First-principles data

Task: estimate the r2SCAN+rVV10 result for the reaction O-Hf(C5H5)(NMe2)2* → O-HfH(C5H5)(NMe2)* + MeN=CH2 (β-hydride elimination; following O-H* + HfCp(NMe2)3 → O-Hf(C5H5)(NMe2)2* + HNMe2; the grafted Hf is bonded to one O of the surface) on low-cristobalite SiO2(101) with 4.9 single silanol groups per square nanometre (1.63 nm² slab cell).
Answer: product-state bond length of the newly formed Hf–H bond 1.89 angstrom